transition-state theory on HSE06//r2SCAN+rVV10 gives a single Al adatom on 4H-SiC(0001), with one H on each top Si atom (remark: the same calculation in r2SCAN+rVV10 missed its lab check on barriers; the prefactor is assumed, and may be tenfold off; only a scale, as the barrier is under 3 kT) a rate per path of hopping in the easiest direction (25 °C) of 4.4e+12 s⁻¹, a rate per path of hopping in the easiest direction (100 °C) of 5.9e+12 s⁻¹, a rate per path of hopping in the easiest direction (250 °C) of 8.9e+12 s⁻¹ and a rate per path of hopping in the easiest direction (400 °C) of 1.2e+13 s⁻¹.

transition-state theory on r2SCAN+rVV10 gives a single Ag adatom on Al(100) (remark: this method missed its lab check on barriers) a rate per path of hopping in the easiest direction (25 °C) of 30 s⁻¹, a rate per path of hopping in the easiest direction (100 °C) of 4900 s⁻¹, a rate per path of hopping in the easiest direction (250 °C) of 1.6e+06 s⁻¹ and a rate per path of hopping in the easiest direction (400 °C) of 4e+07 s⁻¹.

transition-state theory on r2SCAN+rVV10 predicts that a single Y adatom on 1L-MoTe2 (remark: this method missed its lab check on barriers) has a rate per path of hopping in the easiest direction (25 °C) of 460000 s⁻¹, a rate per path of hopping in the easiest direction (100 °C) of 1e+07 s⁻¹, a rate per path of hopping in the easiest direction (250 °C) of 3.7e+08 s⁻¹ and a rate per path of hopping in the easiest direction (400 °C) of 2.6e+09 s⁻¹.

transition-state theory on HSE06//r2SCAN+rVV10 with r2SCAN+rVV10's prefactor predicts that a single Cr adatom on 1L-MoSe2 (remark: the same calculation in r2SCAN+rVV10 missed its lab check on barriers) has a rate per path of hopping in the easiest direction (25 °C) of 1.4e+10 s⁻¹, a rate per path of hopping in the easiest direction (100 °C) of 4.4e+10 s⁻¹ and a rate per path of hopping in the easiest direction (250 °C) of 1.6e+11 s⁻¹.

transition-state theory on r2SCAN+rVV10 predicts that an individual Mn adatom on Cu(110) at +1.5% (tensile) in-plane biaxial strain (remark: not checked against measurements) has a rate per path of hopping in the easiest direction (25 °C) of 1.3e+10 s⁻¹ and a rate per path of hopping in the easiest direction (100 °C) of 3.5e+10 s⁻¹.

transition-state theory on PBEsol with r2SCAN+rVV10's prefactor gives a single Ru adatom on Ta(110) with 0.25 ML Ge substituted into the top layer (remark: not checked against measurements; probably depends on the cell's size; the clean slab's structure differs between functionals; the added element's arrangement is assumed) a rate per path of hopping in the easiest direction (25 °C) of 7e-09 s⁻¹, a rate per path of hopping in the easiest direction (100 °C) of 0.00010 s⁻¹, a rate per path of hopping in the easiest direction (250 °C) of 5.7 s⁻¹ and a rate per path of hopping in the easiest direction (400 °C) of 2400 s⁻¹.

transition-state theory on r2SCAN+rVV10 gives an isolated Ag atom on bare Si(100) with tilted surface dimers in p(2×2) order (remark: this method missed its lab check on barriers) a rate per path of hopping in the easiest direction (25 °C) of 14000 s⁻¹, a rate per path of hopping in the easiest direction (100 °C) of 750000 s⁻¹, a rate per path of hopping in the easiest direction (250 °C) of 6.9e+07 s⁻¹ and a rate per path of hopping in the easiest direction (400 °C) of 8.5e+08 s⁻¹.